DFT results

* substitutional defect Au_W in an unsupported 2H-WSe$_2$ sheet one monolayer thick: dielectric-dependent range-separated hybrid r2SCAN (remark: such values missed their lab check) charge-state transition level (+1/0) referenced to the VBM 0.72 eV, charge-state transition level (+1/0) under the CBM 1.86 eV, vacuum-referenced (+1/0) charge transition level -5.05 eV, charge-state transition level (0/−1) referenced to the VBM 1.62 eV, charge-state transition level (0/−1) under the CBM 0.95 eV, vacuum-referenced (0/-1) charge transition level -4.14 eV